First-principles data

Task: estimate the DFT-PBEsol result for Ag2 Al1 Cu1 (space group I-4m2, No. 119).
Answer: mean density of states in a window of roughly ±0.2 eV centred on EF 0.311 states/eV per atom, average electron speed at the Fermi level 10.09 10⁵ m/s, c-axis Drude plasma frequency 7.361 eV, ⟨ρλ⟩ (orientational average) 8.716 10⁻¹⁶ Ω m², resistivity–mean free path product in the basal plane 8.218 10⁻¹⁶ Ω m² and ρ0λ along c 9.918 10⁻¹⁶ Ω m²

Task: estimate the DFT-r2SCAN result for IrCoAl4 (space group P4/mmm) (remark: without LO-TO splitting).
Answer: highest Γ-point phonon frequency 424 cm^-1